Relaxed structures from a DFT study of the gas-phase ligand exchange HfHF3 + AlH3 → HfH2F2 + AlH2F

They can include metastable forms and fragments. Learned potentials proposed many of the starting structures.

The reactants' complex (1 Al, 3 F, 4 H and 1 Hf atoms, singlet), relaxed in ωB97X-D3(BJ):
9
pbc="F F F"
Hf 0.816 -0.707 0.119
F 0.217 -2.394 0.779
F 1.713 -1.054 -1.528
F 2.138 -0.082 1.344
H -0.72 0.296 1.245
Al -1.183 1.026 -0.173
H 0.418 1.314 -0.507
H -2.356 2.044 -0.344
H -1.043 -0.443 -0.935
